First-principles data

[HSE06 (partly with r2SCAN force constants) + T-matrix and Boltzmann transport] zinc-blende GaP (space group F-43m), interstitial Cu, charge +1, no free-carrier scattering, 1e20 defects/cm³, 300 K, relaxation-time approximation (remark: the same calculation in r2SCAN missed its lab check on dopants that give free carriers; the defect's scattering is probably a little low; may not be converged in the phonon mesh): phonon frequency f_50 at 50% of the accumulated κph = 1.4 THz, phonon MFP at 50% thermal conductivity accumulation = 570 nm
[PBEsol (partly with r2SCAN force constants) + T-matrix and Boltzmann transport] rhombohedral ZnInGaO4 (space group R3m), tantalum-on-gallium substitution (Ta_Ga), ordered model, q = +2, n_def = 1×10²⁰ cm⁻³, T = 300 K, BTE-RTA without phonon-carrier scattering (remark: the same calculation in r2SCAN missed its lab check on dopants that give free carriers; the defect's scattering is probably a little low; the real, disordered material conducts heat much less well): phonon frequency f_50 at 50% of the accumulated κph = 1.3 THz, phonon MFP at 50% thermal conductivity accumulation = 220 nm
[HSE06 (partly with r2SCAN force constants) + T-matrix and Boltzmann transport] AlN, oxygen-on-nitrogen substitution (O_N), RTA at 300 K, 1×10²⁰ cm⁻³ defects in the -1 charge state, O displaced from the lattice site on relaxation, without phonon–carrier scattering (remark: the same calculation in r2SCAN missed its lab check on dopants that give free carriers; the defect's scattering is probably a little low): phonon frequency f_50 at 50% of the accumulated κph = 6.2 THz, phonon MFP at 50% thermal conductivity accumulation = 65 nm
[HSE06 (partly with r2SCAN force constants) + T-matrix and Boltzmann transport] InP, antimony-on-phosphorus substitution (Sb_P), neutral defects, 1 × 10²⁰ cm⁻³, 300 K, RTA (remark: the same calculation in r2SCAN missed its lab check): phonon frequency f_50 at 50% of the accumulated κph = 1.3 THz, phonon MFP at 50% thermal conductivity accumulation = 280 nm
[PBEsol (partly with r2SCAN force constants) + T-matrix and Boltzmann transport] GaAs, tin-on-arsenic substitution (Sn_As), defects of charge -1 at 1×10²⁰ cm⁻³, 300 K, single-mode relaxation time approximation, no scattering by free electrons or holes (remark: the same calculation in r2SCAN missed its lab check on dopants that give free carriers; the defect's scattering is probably a little low): phonon frequency f_50 at 50% of the accumulated κph = 1.4 THz, phonon MFP at 50% thermal conductivity accumulation = 220 nm
[r2SCAN + T-matrix and Boltzmann transport] α-Ga2O3, tin-on-gallium substitution (Sn_Ga), defects of charge +1 at 1×10²⁰ cm⁻³, 300 K, single-mode relaxation time approximation, no scattering by free electrons or holes (remark: this method missed its lab check on dopants that give free carriers; the defect's scattering is probably a little low): phonon frequency f_50 at 50% of the accumulated κph = 2.6 THz, phonon MFP at 50% thermal conductivity accumulation = 68 nm
[r2SCAN + T-matrix and Boltzmann transport] zinc-blende AlP (space group F-43m), oxygen-on-phosphorus substitution (O_P), RTA at 300 K, 1×10²⁰ cm⁻³ defects in the +1 charge state, O displaced from the lattice site on relaxation, without phonon–carrier scattering (remark: this method missed its lab check on dopants that give free carriers; the defect's scattering is probably a little low): phonon frequency f_50 at 50% of the accumulated κph = 2.2 THz, phonon MFP at 50% thermal conductivity accumulation = 280 nm
[r2SCAN + T-matrix and Boltzmann transport] monoclinic HfO2 (space group P21/c), vacancy on O's site, fourfold O site, neutral, 1e20 defects/cm³, 300 K, relaxation-time approximation (remark: this method missed its lab check; the host's anharmonic force constants fit less well than usual; a lower structure may have been missed; this charge state may not be the stable one): phonon frequency f_50 at 50% of the accumulated κph = 2.3 THz, phonon MFP at 50% thermal conductivity accumulation = 40 nm
[r2SCAN + T-matrix and Boltzmann transport] Si, substitutional aluminum dopant (Al_Si), defects of charge -1 at 1×10²⁰ cm⁻³, 300 K, single-mode relaxation time approximation, no scattering by free electrons or holes (remark: this method missed its lab check on dopants that give free carriers): phonon frequency f_50 at 50% of the accumulated κph = 2.4 THz, phonon MFP at 50% thermal conductivity accumulation = 720 nm
[PBEsol (partly with r2SCAN force constants) + T-matrix and Boltzmann transport] GaN, cobalt-on-gallium substitution (Co_Ga), RTA at 300 K, q = -1, S = 3/2, n_def = 1×10²⁰ cm⁻³, without phonon–carrier scattering (remark: the same calculation in r2SCAN missed its lab check on dopants that give free carriers; the defect's scattering is probably a little low; leaves out scattering by the defect's spin or reorientation): phonon frequency f_50 at 50% of the accumulated κph = 2.6 THz, phonon MFP at 50% thermal conductivity accumulation = 540 nm
[r2SCAN + T-matrix and Boltzmann transport] cubic BAs, lanthanum-on-boron substitution (La_B), charge q = 0, with off-site relaxation of La, n_def = 1×10²⁰ cm⁻³, T = 300 K, relaxation-time approx. (remark: this method missed its lab check; rough, as an atom is too loosely held to be harmonic; its structure depends on the supercell's size): phonon frequency f_50 at 50% of the accumulated κph = 3.4 THz, phonon MFP at 50% thermal conductivity accumulation = 84 nm
[PBEsol (partly with r2SCAN force constants) + T-matrix and Boltzmann transport] diamond (C), interstitial boron atom (B_i), defects of charge -1 at 1×10²⁰ cm⁻³, 300 K, single-mode relaxation time approximation, no scattering by free electrons or holes (remark: the same calculation in r2SCAN missed its lab check on dopants that give free carriers; from a small supercell, whose images affect the defect strongly): phonon frequency f_50 at 50% of the accumulated κph = 5.8 THz, phonon MFP at 50% thermal conductivity accumulation = 1800 nm
[PBEsol (partly with r2SCAN force constants) + T-matrix and Boltzmann transport] cubic BP, chromium-on-boron substitution (Cr_B), RTA at 300 K, q = +1, S = 2/2, n_def = 1×10²⁰ cm⁻³, without phonon–carrier scattering (remark: the same calculation in r2SCAN missed its lab check on dopants that give free carriers; leaves out scattering by the defect's spin or reorientation; from a small supercell, whose images affect the defect strongly): phonon frequency f_50 at 50% of the accumulated κph = 2.8 THz, phonon MFP at 50% thermal conductivity accumulation = 490 nm
[r2SCAN + T-matrix and Boltzmann transport] zinc-blende GeSi, ruthenium-on-germanium substitution (Ru_Ge), single-mode relaxation time approximation, ordered lattice, neutral defects, n_def = 1e20 cm⁻³, T = 300 K (remark: this method missed its lab check; the real, disordered material conducts heat much less well): phonon frequency f_50 at 50% of the accumulated κph = 1.8 THz, phonon MFP at 50% thermal conductivity accumulation = 930 nm
[r2SCAN + T-matrix and Boltzmann transport] wurtzite BeO (space group P63mc), Mg on Be's site, charge -2, no free-carrier scattering, 1e20 defects/cm³, 300 K, relaxation-time approximation (remark: this method missed its lab check on dopants that give free carriers; the defect's scattering is probably a little low): phonon frequency f_50 at 50% of the accumulated κph = 10 THz, phonon MFP at 50% thermal conductivity accumulation = 22 nm
[HSE06 (partly with r2SCAN force constants) + T-matrix and Boltzmann transport] β-silicon carbide, Mn on the C site, Q = +1 e, N_unpaired = 2, Mn shifted off the lattice site (quasi-interstitial with adjacent vacancy), free-carrier scattering omitted, N_defect = 1 x 10^20 cm^-3, at 300 K within the RTA (remark: the same calculation in r2SCAN missed its lab check on dopants that give free carriers; the defect's scattering is probably a little low; leaves out scattering by the defect's spin or reorientation; may not be converged in the phonon mesh; from a small supercell, whose images affect the defect strongly): phonon frequency f_50 at 50% of the accumulated κph = 1.9 THz, phonon MFP at 50% thermal conductivity accumulation = 4000 nm
[PBEsol (partly with r2SCAN force constants) + T-matrix and Boltzmann transport] alpha-Al2O3 (space group R-3c), interstitial iron atom (Fe_i), defects of charge +2 at 1×10²⁰ cm⁻³, 300 K, single-mode relaxation time approximation, no scattering by free electrons or holes (remark: the same calculation in r2SCAN missed its lab check on dopants that give free carriers; the defect's scattering is probably a little low): phonon frequency f_50 at 50% of the accumulated κph = 4.0 THz, phonon MFP at 50% thermal conductivity accumulation = 58 nm
[r2SCAN + T-matrix and Boltzmann transport] InAs, gallium-on-indium substitution (Ga_In), neutral defects, 1 × 10²⁰ cm⁻³, 300 K, RTA (remark: this method missed its lab check; the host's gap nearly or wholly closes in this functional): phonon frequency f_50 at 50% of the accumulated κph = 1.0 THz, phonon MFP at 50% thermal conductivity accumulation = 400 nm
[r2SCAN + T-matrix and Boltzmann transport] β-Si3N4 (space group P63/m), vacancy on Si's site, charge -4, no free-carrier scattering, 1e20 defects/cm³, 300 K, relaxation-time approximation (remark: this method missed its lab check on dopants that give free carriers; the defect's scattering is probably a little low; this method makes the pure crystal's conductivity far too high; a lower structure may have been missed; this charge state may not be the stable one): phonon frequency f_50 at 50% of the accumulated κph = 2.7 THz, phonon MFP at 50% thermal conductivity accumulation = 420 nm
[HSE06 (partly with r2SCAN force constants) + T-matrix and Boltzmann transport] MgO, gallium-on-magnesium substitution (Ga_Mg), defects of charge +1 at 1×10²⁰ cm⁻³, 300 K, single-mode relaxation time approximation, no scattering by free electrons or holes (remark: the same calculation in r2SCAN missed its lab check on dopants that give free carriers; the defect's scattering is probably a little low): phonon frequency f_50 at 50% of the accumulated κph = 6.2 THz, phonon MFP at 50% thermal conductivity accumulation = 30 nm
[PBEsol (partly with r2SCAN force constants) + T-matrix and Boltzmann transport] monoclinic ZrO2 (space group P21/c), O vacancy, threefold-coordinated O site, +2 charge state, free-carrier scattering neglected, defect concentration 1×10²⁰ cm⁻³, T = 300 K, RTA (remark: the same calculation in r2SCAN missed its lab check on dopants that give free carriers; the defect's scattering is probably a little low; the host's anharmonic force constants fit less well than usual; a lower structure may have been missed; this charge state may not be the stable one): phonon frequency f_50 at 50% of the accumulated κph = 2.6 THz, phonon MFP at 50% thermal conductivity accumulation = 26 nm
[r2SCAN + T-matrix and Boltzmann transport] cubic In2O3, lanthanum-on-indium substitution (La_In), In site with C2 symmetry, neutral charge state, defect concentration 1×10²⁰ cm⁻³, T = 300 K, RTA (remark: this method missed its lab check): phonon frequency f_50 at 50% of the accumulated κph = 1.4 THz, phonon MFP at 50% thermal conductivity accumulation = 110 nm